Simulation summary

Crystal, Symmetry, System, Method, Result
RuMoN2 (ruthenium molybdenum nitride), R-3m, -, PBE, density of states within about 0.2 eV of the Fermi energy 0.727 states/eV per atom; mean Fermi velocity ⟨v_F⟩ 4.518 10⁵ m/s; isotropic shear modulus μ (Hill approximation) 76.29 GPa; modulus of elasticity (Hill average) 212.1 GPa; c11 452.9 GPa; c12 315.9 GPa
NiOCl, -, 2D slab, PBEsol, density of states within about 0.2 eV of the Fermi energy 0.740 states/eV per atom